Calculated properties

## Ti3Pt4Si4 (space group No. 71)
GGA-PBEsol results
mean atomic volume: 15.0 Å^3/atom

## Y3AlS (space group No. 166)
HSE results
mean atomic volume: 26.7 Å^3/atom

## SiSn (space group No. 5)
r²SCAN+rVV10 results
mean atomic volume: 26.4 Å^3/atom

## Tl2Ga2S3Se (space group No. 6)
GGA-PBEsol results
mean atomic volume: 22.6 Å^3/atom